First-principles data

Compound, Case, Functional, Remark, Result
wurtzite Al0.67Sc0.33N co-doped with Si on 2.08% of cation sites and C on 2.08% of anion sites, "zero stress, single Al31Sc16SiCN47 SQS, homogeneous polarization switching via the nonpolar h-BN-like phase", r2SCAN+rVV10, not checked against measurements, "energy barrier for polarization reversal 93.8 meV per formula unit; end-point energy difference of the switching path (final minus initial) at fixed dopant arrangement 1.3 meV per formula unit; spontaneous polarisation along c, taken as half the switched charge 109.7 μC/cm²"
the gas-phase ligand exchange TaH3(CH3O)2 + AlH3 → TaH4(CH3O) + AlH2(CH3O), -, r2SCAN-D4//ωB97X-D3(BJ), not checked against measurements, H(products) − H(reactants) at 298 K 70.3 kJ mol⁻¹